According to r²SCAN+rVV10, a vacuum-separated Hf₀.₅Zr₀.₅O₂ (111) slab containing 6 cation planes and constructed from the non-centrosymmetric orthorhombic structure (space group Pca2_1) (P along c, Hf and Zr in alternate planes, 1×2 periodicity, 2 OH⁻ on the positive polar surface and 2 H⁺ on the negative polar surface, doping 2 Y_Hf and 1 V_O per 91 Å², dopant sites in the top cation layer of the negative polar surface) (remark: not checked against measurements; includes a lasting rearrangement of the host; sensitive to the arrangement of H; the k-mesh can miss a band edge) has an ionization potential E_vac − E_VBM at the positively polarized surface of 6.58 eV, an ionization potential (IP) of the negative polar face of 5.42 eV, an EA (positive polar face) of 2.67 eV, an electron affinity χ of the negatively poled surface of 1.51 eV and a calculated band gap (counting any surface states) of 3.9 eV.

According to one-shot HSE06 on r²SCAN+rVV10 orbitals and geometries, a vacuum-separated Hf₀.₅Zr₀.₅O₂ (010) slab containing 6 cation planes and constructed from the non-centrosymmetric orthorhombic structure (space group Pca2_1) (polar c axis, layer-by-layer Hf/Zr ordering, 3 adsorbed H₂O per face per 27 Å² surface unit cell) (remark: this method missed its lab check; some molecules are loosely bound and turn easily; sensitive to the arrangement of H; the k-mesh can miss a band edge) has a bulk-referenced IP of the surface with the higher vacuum energy of 7.16 eV and an ionisation potential from the bulk valence band maximum at the lower-vacuum-level face of 7.10 eV.

At the one-shot HSE06 on r²SCAN+rVV10 orbitals and geometries level, a free-standing (111) film of 6 cation layers cut from polar orthorhombic (Pca21) ZrO2 (polar axis c, with 1 × (OH⁻ added on the positive face and H⁺ added on the negative face), doped with 2 Gd for Zr and 1 O vacancy per 46 Å² cell, dopants in the middle layers) (remark: not checked against measurements; the doped film is only metastable; sensitive to the arrangement of H; the k-mesh can miss a band edge; 4f levels left out) shows an ionization potential E_vac − E_VBM at the positively polarized surface of 7.29 eV, an ionization potential (IP) of the negative polar face of 6.30 eV, an EA (positive polar face) of 2.36 eV, an electron affinity χ of the negatively poled surface of 1.37 eV and a calculated band gap (counting any surface states) of 4.9 eV.

At the r²SCAN+rVV10 level, a vacuum-separated ZrO₂ (100) slab containing 6 cation planes and constructed from the non-centrosymmetric orthorhombic structure (space group Pca2_1) (polar axis along c, 1×2 cell, no passivation, 1 Zr replaced by La and 1 O replaced by F per 51 Å² cell, dopants in the first cation layer) (remark: not checked against measurements; the doped film is only metastable; the k-mesh can miss a band edge) shows an ionisation energy at the face closer to the dopants of 6.80 eV, an ionization energy I of the face farther from the dopants of 7.58 eV, a χ (dopant-side surface) of 2.78 eV, an E_vac − E_CBM at the far surface of 3.56 eV and a calculated band gap (counting any surface states) of 4.0 eV.

At the one-shot HSE06 on r²SCAN+rVV10 orbitals and geometries level, a free-standing (111) slab of monoclinic (P21/c) ZrO₂ with 6 cation layers (clean, 1 Si-for-Zr substitution per surface cell of 49 Å², dopants in the second cation layer) (remark: not checked against measurements; the k-mesh can miss a band edge) shows an ionisation energy at the face closer to the dopants of 7.59 eV, an ionization energy I of the face farther from the dopants of 7.62 eV, a χ (dopant-side surface) of 2.34 eV, an E_vac − E_CBM at the far surface of 2.36 eV and a calculated band gap (counting any surface states) of 5.2 eV.

At the one-shot HSE06 on r²SCAN+rVV10 orbitals and geometries level, a vacuum-separated Hf₀.₅Zr₀.₅O₂ (010) slab containing 6 cation planes and constructed from the non-centrosymmetric orthorhombic structure (space group Pca2_1) (polar axis c, Hf and Zr in alternate planes, 2×1 cell, bare, doped with 1 Ge for Hf per 53 Å² cell, dopants in the middle layers) (remark: not checked against measurements; the k-mesh can miss a band edge) shows a surface ionization potential on the side where the vacuum level lies higher of 8.91 eV, a depth of the valence band maximum below the lower of the two surface vacuum levels of 8.67 eV, an electron affinity (E_vac − EC), higher-E_vac face of 3.95 eV, an electron affinity χ at the face with the lower vacuum level of 3.71 eV and a calculated band gap (counting any surface states) of 5.0 eV.

At the r²SCAN+rVV10 level, a free-standing (-111) film of 6 cation layers cut from monoclinic (P21/c) ZrO2 (with 2 H2O taken up on each face, doped with 1 Ge for Zr per 44 Å² cell, dopants in the second cation layer) (remark: not checked against measurements; sensitive to the arrangement of H; the k-mesh can miss a band edge) shows an ionisation energy at the face closer to the dopants of 6.53 eV, an ionization energy I of the face farther from the dopants of 6.52 eV, a χ (dopant-side surface) of 2.55 eV, an E_vac − E_CBM at the far surface of 2.54 eV and a calculated band gap (counting any surface states) of 4.0 eV.

At the r²SCAN+rVV10 level, a vacuum-separated Hf₀.₅Zr₀.₅O₂ (100) slab containing 6 cation planes and constructed from the non-centrosymmetric orthorhombic structure (space group Pca2_1) (polar axis c, Hf and Zr in alternate planes, 1×2 cell, bare, doped with 1 La for Hf and 1 F for O per 51 Å² cell, dopants in the second cation layer at the face with the lower vacuum level before doping) (remark: not checked against measurements; the k-mesh can miss a band edge) shows an E_vac − E_VBM at the face with the higher vacuum level before doping of 7.58 eV, an IE on the side of the slab with the lower vacuum level before doping of 7.98 eV, a χ at the face whose vacuum level was higher before doping of 3.44 eV, a χ at the face whose vacuum level was lower before doping of 3.83 eV and a calculated band gap (counting any surface states) of 4.2 eV.

According to r²SCAN+rVV10, an isolated (100)-oriented ZnO film with 6 cation layers, taken from the body-centred tetragonal P42/mnm structure (5.5 × 5.5 × 3.3 Å cell setting, 2×1 lateral supercell, uptake of 2 HF per 36 Å² of each surface) (remark: not checked against measurements; sensitive to the arrangement of H; the k-mesh can miss a band edge) has an IP (average of both sides) of 7.17 eV, an E_vac − E_CBM averaged over both faces of 5.66 eV and a calculated band gap (counting any surface states) of 1.5 eV.

According to one-shot HSE06 on r²SCAN+rVV10 orbitals and geometries, an antipolar o-HfO₂ (010) film (Pbca, freestanding, 6 cation layers thick) (indexed with a = 10.0 Å, b = 5.2 Å, c = 5.0 Å, 2 × (O → 2 F) per 50 Å² surface cell on each side) (remark: not checked against measurements; the k-mesh can miss a band edge) has an IP (average of both sides) of 9.00 eV, an E_vac − E_CBM averaged over both faces of 2.94 eV and a calculated band gap (counting any surface states) of 6.1 eV.

At the r²SCAN+rVV10 level, a free-standing (1̄11) slab of monoclinic (P21/c) Hf₀.₅Zr₀.₅O₂ with 6 cation layers (alternating Hf and Zr layers, bare, 1 Be and 1 V_O per 44 Å² cell with Be substituted for Hf, dopants in the outermost cation layer) (remark: not checked against measurements; the k-mesh can miss a band edge) shows an ionisation energy at the face closer to the dopants of 7.03 eV, an ionization energy I of the face farther from the dopants of 6.77 eV, a χ (dopant-side surface) of 3.14 eV, an E_vac − E_CBM at the far surface of 2.88 eV and a calculated band gap (counting any surface states) of 3.9 eV.

At the r²SCAN+rVV10 level, a free-standing (100) film of 8 cation layers cut from rock salt (Fm-3m) AlN (2×2 cell, with 2 H2O taken up on each face per 32 Å² cell) (remark: the same calculation in HSE06 missed its lab check; it may have no barrier to the lower form; sensitive to the arrangement of H; only metastable; the k-mesh can miss a band edge) shows an ionisation potential from the bulk valence band maximum averaged over the two faces of 1.31 eV.

According to r²SCAN+rVV10, a T-phase (P42/nmc) Hf₀.₅Zr₀.₅O₂ (101) film with 6 layers of metal ions and vacuum on both sides (Miller indices w.r.t. a = 3.6, b = 3.6, c = 5.2 Å, alternating Hf/Zr planes, clean, 1 V_O and 1 Mg_Hf per 45 Å², subsurface dopants (cation layer 2)) (remark: not checked against measurements; the doped film is only metastable; the k-mesh can miss a band edge) has an ionisation energy at the face closer to the dopants of 6.13 eV, an ionization energy I of the face farther from the dopants of 7.15 eV, a χ (dopant-side surface) of 1.78 eV, an E_vac − E_CBM at the far surface of 2.79 eV and a calculated band gap (counting any surface states) of 4.3 eV.

According to one-shot HSE06 on r²SCAN+rVV10 orbitals and geometries, a vacuum-separated HfO₂ (001) slab containing 6 cation planes and constructed from the non-centrosymmetric orthorhombic structure (space group Pca2_1) (1×2 slab, polar c axis, OH⁻ and H⁺ adsorbed on the positive and negative faces respectively (2 each), 1 Be-for-Hf substitution and 1 O vacancy, counts per 52 Å² cell, dopants mid-slab) (remark: not checked against measurements; sensitive to the arrangement of H; the k-mesh can miss a band edge) has an ionization potential (IP) of the negative polar face of 7.92 eV, an EA (positive polar face) of 1.99 eV, an electron affinity χ of the negatively poled surface of 2.62 eV and a calculated band gap (counting any surface states) of 5.3 eV.

At the one-shot HSE06 on r²SCAN+rVV10 orbitals and geometries level, a free-standing (101) film of 6 cation layers cut from anatase (I41/amd) TiO2 (2×1 cell, bare, doped with 2 Nd for Ti and 1 O vacancy per 39 Å² cell, dopants in the middle layers) (remark: not checked against measurements; the k-mesh can miss a band edge; 4f levels left out) shows a surface ionization potential on the side where the vacuum level lies higher of 8.41 eV and a depth of the valence band maximum below the lower of the two surface vacuum levels of 7.94 eV.